Simulation summary

[r²SCAN+D4] trigonal CdP2O6N2H6 (12-34) [P-3, no. 147]: surface formation energy = 0.52 J/m²
[r²SCAN] orthorhombic Mn7Fe5Ge6 (110) [Amm2, no. 38]: surface formation energy = 1.45 J/m²
[r²SCAN+rVV10] RbErZnSe3 [Cmcm], (041) surface (remark: perhaps lowered by a distortion): surface formation energy = 0.51 J/m²
[r²SCAN] monoclinic Ca4EuO(BO3)3 (europium calcium oxyborate) [Cm, no. 8], (20-1) surface plane: surface formation energy = 0.75 J/m²
[r²SCAN] TiCoZn2 [I4/mmm], (102) surface (remark: perhaps lowered by a distortion): surface formation energy = 1.78 J/m²
[r²SCAN] monoclinic Y2Hf7N10 (102) [C2/m, no. 12]: surface formation energy = 1.26 J/m²
[r²SCAN] rhombohedral Hf5As2N4 (0001) [R-3m, no. 166]: surface formation energy = 0.03 J/m²
[r²SCAN] orthorhombic CrCoB (100) [Pnma, no. 62]: surface formation energy = 3.05 J/m²
[r²SCAN+U+rVV10] monoclinic VO2F (vanadium dioxyfluoride) [P2_1/c, no. 14], (001) surface plane: surface formation energy = 0.34 J/m²
[r²SCAN+rVV10] D024 TiNi3 (10-11), spin-paired calculation: surface formation energy = 3.00 J/m²
[r²SCAN] Ti7Nb2N9 [R-3m], (01-18) surface: surface formation energy = 2.01 J/m²
[r²SCAN] cubic FeCo (331) [Fd-3m, no. 227]: surface formation energy = 2.68 J/m²